DFT results

compound & symmetry & system & method & remark & result & experiment \\
\hline
hexagonal Zr3C2S & P6_3/mmc & neutral C vacancy defect (Vac_{C}), 48-atom simulation cell, with respect to the elemental phases & r²SCAN & - & E_f 2.73 eV & - \\
YHBrI & - & neutral Y vacancy defect (Vac_{Y}) in a sheet, cell size N_atoms = 36 & r2SCAN+rVV10 & doubtful & conduction band minimum below the vacuum level 5.21 eV & - \\
orthorhombic RuPd5GeSi2 & Amm2 & neutral Ge-on-Pd antisite defect (Ge_{Pd}) (site 3 of 3), cell size N_atoms = 36 & SCAN & - & electronic density of states near the Fermi level (within about 0.4 eV) 0.339 states/eV per atom & - \\
trigonal InAlPSb & P3m1 & (11-20) facet, 4.2-Å-thick slab & LAK & - & conduction band minimum below the vacuum level 3.53 eV & - \\
trigonal Hf4ZrSe5Te5 & P3m1 & neutral Hf vacancy defect (Vac_{Hf}) (site 2 of 4), cell size N_atoms = 45 & SCAN+rVV10 & - & electronic density of states near the Fermi level (within about 0.4 eV) 0.199 states/eV per atom & - \\
tetragonal Y2Pd5Si2 & P4/mmm & neutral Y vacancy defect (Vac_{Y}) (12-fold site), cell size N_atoms = 36 & r²SCAN & - & electronic density of states near the Fermi level (within about 0.4 eV) 0.430 states/eV per atom & - \\
orthorhombic Mg5MnPt6 & Immm & (001) facet, 6.2-Å-thick slab & r²SCAN & - & net magnetic moment μ 0.40 Bohr magnetons per atom & - \\
zinc-blende beryllium sulphide & - & Bi atom occupying a Be lattice site (Bi_{Be}), dopant: Bi, 3.7% & r²SCAN & doubtful: the moment doesn't fit the electron count, so bands are partly filled on this k-mesh & theoretical widest gap in the density of states around E_F 1.763 eV; theoretical ε(lowest unoccupied) − ε(highest occupied) 0.000 eV & undoped BeS (F-43m): band gap = 5.5 eV \\
orthorhombic Sc5Ge3 & Fmmm & neutral H interstitial (H_{i}), Ge-rich limit, 32-atom supercell & r2SCAN+D3(BJ)-ATM & - & E_f -1.18 eV & - \\
Ti2Pd2Ag & P4/mbm & (100) surface, 3.7 Å film & optB88-vdW & - & work function Φ 4.40 eV & - \\
monoclinic Nb4Co3RuAl2 & C2 & - & PET-OMat-S (machine-learned potential) & - & Debye temperature Θ_D from the average sound velocity 354.3 K & - \\
orthorhombic Si11C & Pmm2 & - & GGA-PBEsol & - & lattice constant a 3.701 Å; unit cell dimension b 11.24 Å; c-axis length 5.227 Å & - \\
monoclinic Al3In5P8 & C2/m & - & optB88-vdW & - & electronic density of states near the Fermi level (within about 0.4 eV) 0.291 states/eV per atom & - \\
hexagonal Nb4ZnAlC2 & P-6m2 & O atom occupying a C lattice site (O_{C}), 1-in-8 replacement & r²SCAN & - & lattice constant a 3.121 Å; c-axis length 13.78 Å; average distance from the dopant site to its 6 nearest neighbors 2.210 Å; atomic volume change ΔΩ/Ω_0 -0.443 % & - \\
tetragonal Nb7Mo & I4/mmm & (100) facet, 4.6-Å-thick slab & HSE & - & theoretical energy band gap 0.00 eV & - \\
BaSi2 & P6/mmm & - & GGA-PBEsol & - & electronic density of states near the Fermi level (within about 0.4 eV) 0.525 states/eV per atom & - \\
tetragonal TiMo8 & I4/mmm & (100) facet, 9.4-Å-thick slab & HISS & - & work function Φ 4.03 eV & - \\
tetragonal Ti2Bi & I4/mmm & - & GGA-PBEsol & - & atomic volume 19.7 Å^3/atom & - \\
tetragonal Ru8GeSi7 & P4/mmm & neutral Ru vacancy defect (Vac_{Ru}) (next to 8 Si), cell size N_atoms = 32 & GGA-PBEsol & - & electronic density of states near the Fermi level (within about 0.4 eV) 0.259 states/eV per atom & - \\
cubic InNiGe & F-43m & (110) facet, 10.4-Å-thick slab & vdW-DF3-opt2 & - & work function Φ 4.68 eV & - \\
FeIr2 & P-3m1 & - & MACE-MPA-0 (machine-learned potential) & without LO-TO splitting & highest phonon wavenumber at q = 0 (without LO–TO splitting) 258 1/cm & - \\
LaAu3As2 & P-1 & (100) surface, 8.4 Å film & HSEsol & - & work function Φ 3.75 eV & - \\
rhombohedral Pt2Cu3Al2 & R3m & - & r2SCAN+D3(BJ)-ATM & - & electronic density of states near the Fermi level (within about 0.4 eV) 0.399 states/eV per atom & - \\
tetragonal MnGaGe & P4/nmm & Zn atom occupying a Ga lattice site (Zn_{Ga}), 1-in-8 replacement & BEEF-vdW & - & electronic density of states near the Fermi level (within about 0.4 eV) 0.518 states/eV per atom; spin polarisation near the Fermi level 6.28 %; total magnetization of the cell 17.73 μB; highest spin moment of any atom 2.372 μB & - \\